DFT-PBEsol predicts that a single Ir adatom on the Ir(110) surface has a distance to the nearest Ir atom (at its lowest site) of 2.52 Å, a height above the clean surface's outermost atom (at its lowest site) of 1.26 Å, a Bader charge (at its lowest site) of -0.13 e and a magnitude of its Hirshfeld spin moment (at its lowest site) of 0.00 μB.